Calculated properties

r²SCAN gives the (101) surface plane of Al2ZnTi3 (P4/mmm, No. 123) (film 10.8 angstroms in thickness) a specific surface energy of 2.12 J m⁻².
r²SCAN+D4+SOC gives the (010) surface of HgZn2SSe2 (Cm) (4.0 Å film) (remark: doubtful: it includes the strain energy of another functional's geometry) a specific surface energy of 0.37 J m⁻².
r²SCAN+SOC predicts that the (101) surface plane of Ta2HfGe2 (P4/mbm, No. 127) (film 12.5 angstroms in thickness) (remark: doubtful: it includes the strain energy of another functional's geometry) has a specific surface energy of 2.38 J m⁻².
PET-OMat-S (machine-learned potential) gives the (001) surface plane of PbTe2 (Pnnm, No. 58) (film 7.1 angstroms in thickness) a specific surface energy of 0.26 J m⁻².
LDA predicts that the (110) surface plane of In5YCa4 (P4/mmm, No. 123) (film 8.0 angstroms in thickness) (remark: doubtful: it includes the strain energy of another functional's geometry) has a specific surface energy of 0.87 J m⁻².
PBEsol gives the (001) surface of YPdGa (Pnma) (11.3 Å film) a specific surface energy of 1.63 J m⁻².
WC gives the (110) surface plane of SnPb3Se3Te (P4mm, No. 99) (film 6.3 angstroms in thickness) (remark: doubtful: it includes the strain energy of another functional's geometry) a specific surface energy of 0.23 J m⁻².
MS0 gives the (110) surface plane of Ga2Au8Mg (C2/m, No. 12) (film 7.7 angstroms in thickness) (remark: doubtful: it includes the strain energy of another functional's geometry) a specific surface energy of 1.03 J m⁻².
r²SCAN gives the (001) surface of CsZnBr3 (C2/m) (11.6 Å film) a specific surface energy of 0.07 J m⁻².
HSE12s gives the (101) surface plane of Zn3LaCa2 (P4/mmm, No. 123) (film 10.3 angstroms in thickness) (remark: doubtful: it includes the strain energy of another functional's geometry) a specific surface energy of 0.89 J m⁻².
HSE06 gives the (11-20) surface plane of ordered YTe0.5Se0.5 (P63/mmc, No. 194) (film 4.1 angstroms in thickness) (remark: doubtful: it includes the strain energy of another functional's geometry) a specific surface energy of 0.72 J m⁻².
r²SCAN predicts that the (101) surface plane of SnCoTi4 (P4/mcc, No. 124) (film 8.0 angstroms in thickness) has a specific surface energy of 1.53 J m⁻².
PBEsol predicts that the (010) surface of Sc5Bi (Cmmm) (7.0 Å film) has a specific surface energy of 1.54 J m⁻².
SevenNet-l3i5 (machine-learned potential) predicts that the (110) surface plane of ZnMn2V (P4/mmm, No. 123) (film 8.2 angstroms in thickness) has a specific surface energy of 2.00 J m⁻².
LDA gives the (100) surface plane of Zn6Ag3Au2 (C2/m, No. 12) (film 12.5 angstroms in thickness) (remark: doubtful: it includes the strain energy of another functional's geometry) a specific surface energy of 0.96 J m⁻².
MACE-MPA-0 (machine-learned potential) gives the (11-20) surface plane of NaN3 (R-3m, No. 166) (film 10.9 angstroms in thickness) a specific surface energy of 0.36 J m⁻².
r²SCAN+SOC gives the (110) surface plane of Ru5ZrSc4 (P4/mmm, No. 123) (film 4.5 angstroms in thickness) (remark: doubtful: it includes the strain energy of another functional's geometry) a specific surface energy of 2.05 J m⁻².
WC predicts that the (001) surface plane of Ba2Si (Pnma, No. 62) (film 10.0 angstroms in thickness) (remark: doubtful: it includes the strain energy of another functional's geometry) has a specific surface energy of 0.44 J m⁻².
HSE06 predicts that the (100) surface of FrGaSSe (P-1) (5.5 Å film) has a specific surface energy of 0.29 J m⁻².
HSE06 gives the (001) surface plane of GaKH2 (Cmcm, No. 63) (film 13.5 angstroms in thickness) (remark: doubtful: it includes the strain energy of another functional's geometry) a specific surface energy of 0.63 J m⁻².
HSE06 predicts that the (101) surface plane of Ga5YLa4 (P4/mmm, No. 123) (film 14.4 angstroms in thickness) (remark: doubtful: it includes the strain energy of another functional's geometry) has a specific surface energy of 1.20 J m⁻².
PBEsol predicts that the (001) surface plane of PtSi2 (Pnnm, No. 58) (film 12.5 angstroms in thickness) has a specific surface energy of 1.51 J m⁻².
HSE06 gives the (110) surface plane of CuRu2Sc3 (P4/mmm, No. 123) (film 4.5 angstroms in thickness) (remark: doubtful: it includes the strain energy of another functional's geometry) a specific surface energy of 1.84 J m⁻².
r²SCAN predicts that the (010) surface of W3MoN4 (Pmn21) (11.4 Å film) has a specific surface energy of 1.80 J m⁻².
PBEsol predicts that the (110) surface plane of ZnCuLa4 (P4/mmm, No. 123) (film 5.2 angstroms in thickness) has a specific surface energy of 0.88 J m⁻².
PET-OMat-S (machine-learned potential) predicts that the (110) surface plane of ZnZrHfMg (P4mm, No. 99) (film 10.9 angstroms in thickness) has a specific surface energy of 1.34 J m⁻².
HSE06 predicts that the (110) surface plane of Al4Cu3Co (P4/mmm, No. 123) (film 4.1 angstroms in thickness) (remark: doubtful: it includes the strain energy of another functional's geometry) has a specific surface energy of 1.19 J m⁻².
EAM (force field) predicts that the (110) surface plane of PdMoTa2 (P4/mmm, No. 123) (film 11.4 angstroms in thickness) has a specific surface energy of 1.94 J m⁻².
GAM gives the (100) surface plane of Sn2NiMg (Cmmm, No. 65) (film 6.9 angstroms in thickness) (remark: doubtful: it includes the strain energy of another functional's geometry) a specific surface energy of 0.58 J m⁻².
LDA predicts that the (010) surface of SrPd2Al (Pmmn) (6.9 Å film) has a specific surface energy of 1.41 J m⁻².
PBEsol predicts that the (001) surface of PtBiSe (P213) (6.4 Å film) has a specific surface energy of 0.56 J m⁻².
BEEF-vdW gives the (100) surface plane of Ga2NiRhLa (P4/nmm, No. 129) (film 4.3 angstroms in thickness) (remark: doubtful: it includes the strain energy of another functional's geometry) a specific surface energy of 1.18 J m⁻².